Simulation summary

Crystal; Space group; Case; Method; Remark; Result; observed
monoclinic BaTiO3; Pm; neutral barium vacancy, 30-atom cell; DFT (PBEsol); doubtful: the moment doesn't fit the electron count, so bands are partly filled on this k-mesh; "computed largest eigenvalue gap in the neighborhood of the Fermi level 1.920 eV; computed E_LUMO − E_HOMO 0.000 eV"; undoped BaTiO3 (P4mm): band gap = 3.05 eV (approximate value)
Y3FeCu; P63/m; -; MACE-MPA-0 (machine-learned potential); -; "G_H 18.39 GPa; Hill-averaged Young's modulus 49.07 GPa; C11 66.36 GPa; C12 32.75 GPa; C13 42.02 GPa; C33 86.93 GPa"; -
eta2-AlCu; C2/m; tin substitutional on aluminum (next to 6 Al and 6 Cu), 1 in 15; DFT (PBEsol); -; "length of lattice vector a 12.04 angstrom; b 4.080 angstrom; c-axis length 6.893 angstrom; mean dopant–neighbour distance over the 12 closest atoms 2.772 angstrom; atomic volume change ΔΩ/Ω_0 2.145 %"; -
rhombohedral In2CTe; R3m; chlorine substitutional on tellurium, 1 in 7; PET-MAD-S 1.6 (machine-learned potential); -; substitution energy E_sub -0.97 eV; -
chalcopyrite AgGaSe2; I-42d; zinc substitutional on silver, 1 in 8; DFT (PBE); -; substitution energy E_sub 0.06 eV; -
GaAlNP; P3m1; neutral Ga vacancy (next to 1 N and 3 P), under -1% of biaxial strain in the (0001) plane (on the ordered crystal's own axes), 32-atom cell, from the pure elements; RPBE; doubtful: it includes the strain energy of another functional's geometry; ΔE_f -1.76 eV; -
(11-20) trigonal ordered HgSe0.5Te0.5 surface; P3m1; 6.6 Å film; DFT (r2SCAN); doubtful: it includes the strain energy of another functional's geometry; γ_surf 0.11 J m-2; -
(100) orthorhombic VGeO4 surface; Cmmm; 6.3 Å film; DFT (PBEsol); -; γ_surf 0.61 J m-2; -
monoclinic ordered GaTe0.5Se0.5; Cm; -; PET-OMat-S+D3(BJ) (machine-learned potential); -; ΔE_f -0.42 eV/atom; -
Al3P2As; Pmn21; (100) surface, 7.9 Å film; DFT-LDA; -; γ_surf 1.03 J m-2; -
monoclinic PtPdCo2Si4; Pm; -; DFT-LDA; doubtful: it includes the strain energy of another functional's geometry; ΔE_f -0.67 eV/atom; -
Au; Fm-3m; (111) surface, 9.4 Å film; DFT (PBE); -; DOS near E_F (about ±0.2 eV) 0.312 states/eV per atom; -